Simulation summary

HSE06 predicts that a Ca–Mn defect pair (Ca<sub>Ga</sub>–Mn<sub>Ga</sub>) in wurtzite gallium mononitride [P6<sub>3</sub>mc, No. 186] (spin magnetic moments of 4 and 5 μB in charge states -1 and -2, respectively) (remark: the pair isn't bound at some charges; such values missed their lab check) has a relaxation energy (charge -1, from the geometry of charge -2) of 0.71 eV, a Huang Rhys factor (charge -1, from the geometry of charge -2) of 13, an effective phonon energy (charge -1, along the -1/-2 configuration coordinate) of 48 meV, a relaxation energy (charge -2, from the geometry of charge -1) of 0.76 eV, a Huang Rhys factor (charge -2, from the geometry of charge -1) of 15 and an effective phonon energy (charge -2, along the -1/-2 configuration coordinate) of 45 meV.

HSE06 gives a La–N defect pair (La<sub>Zr</sub>–N<sub>O</sub>) in monoclinic zirconium(IV) oxide (energetically preferred configuration in each charge state) (remark: not checked against measurements) a relaxation volume (charge +1, Fermi level at the valence band top) of 16.2 Å³ and a relaxation volume (charge +1, Fermi level at the conduction band bottom) of 15.6 Å³.